crystal, case, theory, remark, result
a-SiO2 with 4.1 F atoms/nm², "etch step (*O)SiF3 + HCl(g) → *OH + SiClF3(g) (HCl breaking the last Si-O back bond; once the site has reacted with 1 HF), four-coordinate Si site, Si-F = 1.56/1.57/1.57 Å and Si-O = 1.61 Å in the initial state, 1.61 Å bond dissociates, 1.45 nm² periodic cell", transition-state theory on HSE06-D3(BJ)//r²SCAN+rVV10, "r2SCAN+rVV10 missed its lab check on barriers; one patch of a glass that a learned potential made; one site of one small amorphous model; the surface is metastable, as it has a lower form", log10 of the elementary-step rate per free surface site in s⁻¹ from the gas at p = 1 Torr and T = 25 °C -17.5; log10 of the elementary-step rate per free surface site in s⁻¹ from the gas at p = 1 Torr and T = 250 °C -9.0; log10 of the elementary-step rate per free surface site in s⁻¹ from the gas at p = 1 Torr and T = 600 °C -4.4; log10 of the rate constant in s⁻¹ for passage from the adsorbed state through the TS at 25 °C -11.1; log10 of the rate constant in s⁻¹ for passage from the adsorbed state through the TS at 250 °C -1.6
clean Ru(0001), "O atom (in C5H7CuO2; bonded to C and Cu) of the adsorbed product of the step Cu(acac)2 → Cu(acac)* + acac*, adsorbed at an areal density of 0.99/nm²", PBEsol ΔSCF on r²SCAN+rVV10 geometries, not checked against measurements; the product may have lower forms, "O 1s chemical shift from oxygen bonded to 2 H in the free H2O molecule, vacuum-referenced by adding the adsorbate-free surface's work function -3.51 eV"